Computed values

Formula, Symmetry, System, Theory, Remark, Result
Al1 Ga1 In2 O6, No. 146, -, MACE-MPA-0 (machine-learned potential), -, heat of formation -2.1 eV per atom
Lu1 O3 Y1, No. 156, -, DFT-PBE, -, effective mass of electrons 0.46 mₑ
S1 Se1 Ti1, -, "free-standing 2D crystal, two layers, turned 180°, S over Ti", rev-vdW-DF2, -, DOS within ~0.2 eV of EF 0.231 states/eV per atom; bilayer E_bind per unit area 0.359 J/m2
O6 Sn1 Sr2 Zr1, No. 123, -, DFT (LDA), doubtful: it includes the strain energy of another functional's geometry, heat of formation -3.1 eV per atom